Simulation summary

C substituting for O in a stack of amorphous HfO2 sandwiched between TiN(001) electrodes (3-fold Hf-coordinated site in a-HfO2, 8.3 Å from the electrode's outermost plane at interface 1, 8.6×10¹³ cm⁻²) was studied in HSE06 (remark: one site in one model), where its stable charge state for E_F at the electrode Fermi level equals -2 e, its electron transfer to the electrode from the defect (QTAIM/Bader), number of electrons equals -0.92, its d_min of the C atom (bond to Hf) equals 2.090 Å and its net Bader charge of the C atom equals -1.97 e.